{"compound": "NiRhGaAl", "space_group": "No. 47", "method": "r2SCAN meta-GGA", "E_f [eV/atom]": -0.68}
{"compound": "Sc4GaAsTe2", "space_group": "No. 10", "method": "r2SCAN meta-GGA", "bulk modulus K [GPa]": 72}
{"compound": "SrRhPdGe2", "space_group": "No. 129", "method": "r2SCAN meta-GGA", "imaginary part of the interband dielectric function at 3 eV": 7.1, "imaginary part of the interband dielectric function at 5 eV": 6.7}
{"compound": "ScAgZnIn", "space_group": "F-43m", "method": "r2SCAN meta-GGA", "minimum silver–indium bond distance d_min [Å]": 2.89, "minimum scandium–silver bond distance d_min [Å]": 2.89, "minimum zinc–indium bond distance d_min [Å]": 2.89}
{"compound": "Mg2RhZn", "space_group": "Pm", "method": "r2SCAN meta-GGA", "reflectance at a wavelength of 450 nm [%]": 46, "reflectance at a wavelength of 550 nm [%]": 52, "reflectance at a wavelength of 633 nm [%]": 54, "reflectance at a wavelength of 650 nm [%]": 54}
{"compound": "Sr3Mg9Zn2", "space_group": "Immm", "method": "r2SCAN meta-GGA", "small-sphere absorption in water over the 400–700 nm range [μm²/μm³]": 22, "small-sphere absorption in water over the 700–1350 nm range [μm²/μm³]": 3.8}
{"compound": "Rb2Tl2Se3", "space_group": "No. 12", "method": "r2SCAN+rVV10", "minimum thallium–selenium bond distance d_min [Å]": 2.76, "minimum rubidium–selenium bond distance d_min [Å]": 3.40}
{"compound": "LaRh5Sn2", "space_group": "Immm", "method": "r2SCAN meta-GGA", "N(EF) with SOC [per eV per atom]": 0.69}
{"compound": "RbTaSBr4", "space_group": "No. 5", "method": "r2SCAN+rVV10", "mean atomic volume [Å3/atom]": 30.5}
{"compound": "Na3YPu2S6", "space_group": "C2/m", "method": "r2SCAN meta-GGA", "net spin moment [μB/atom]": 0.83}
{"compound": "ScCo2ZnGe2", "space_group": "No. 164", "method": "r2SCAN meta-GGA", "mean Bader atomic volume of scandium [Å³]": 11.4, "mean Bader atomic volume of cobalt [Å³]": 13.1, "mean Bader atomic volume of zinc [Å³]": 11.0, "mean Bader atomic volume of germanium [Å³]": 18.9}
{"compound": "La2Ir4InGa3", "space_group": "No. 115", "method": "r2SCAN meta-GGA", "minimum iridium–gallium bond distance d_min [Å]": 2.49, "minimum iridium–indium bond distance d_min [Å]": 2.64, "minimum lanthanum–iridium bond distance d_min [Å]": 3.27}